Calculated properties

rev-vdW-DF2 gives Cu adatom on a freestanding 2H-MoS$_2$ monolayer (remark: not checked against measurements) a ΔH$_f$(q = 0) vs fcc Cu of 2.19 eV.
rev-vdW-DF2 predicts that the N_S–V_S complex with the vacancy across the layer in free-standing monolayer 2H-WS$_2$ (remark: not checked against measurements) has a zero-charge formation energy from gaseous N$_2$ and α-S of 4.22 eV.
rev-vdW-DF2 gives O_N in free-standing monolayer h-BN (remark: not checked against measurements) a formation energy when neutral (from O2 gas and N2 gas) of 1.35 eV.
r²SCAN+rVV10 predicts that Se-site P in free-standing 2H-MoSe$_2$ single layer (remark: a lower bound, as the guest's own compounds aren't counted; not checked against measurements) has an E$_f$ (q = 0), Mo-rich, μ_P from black P of 0.49 eV and an E$_f$ (q = 0), Se-rich, μ_P from black P of 1.52 eV.
r²SCAN+rVV10 predicts that an adatom of W on free-standing monolayer WSe2 (2H) under 2% biaxial tension (remark: the same atoms are lower as another defect; not checked against measurements) has a ΔH$_f$(q = 0) vs bcc W of 5.93 eV, a neutral defect formation energy (W-rich) of 5.93 eV and a neutral defect formation energy (Se-rich) of 7.52 eV.
HSE06 gives Mo-site Ni in free-standing 2H-MoTe$_2$ single layer (remark: a hybrid suits the metal reservoir poorly; a lower bound, as the guest's own compounds aren't counted; not checked against measurements) a neutral defect formation energy (Mo-rich, Ni from fcc Ni) of 2.30 eV and a neutral defect formation energy (Te-rich, Ni from fcc Ni) of 1.30 eV.
rev-vdW-DF2 predicts that Ti on Pt's site in free-standing monolayer 1T-PtSe2 (remark: not checked against measurements) has a formation energy when neutral (from hcp Ti and fcc Pt) of -1.85 eV.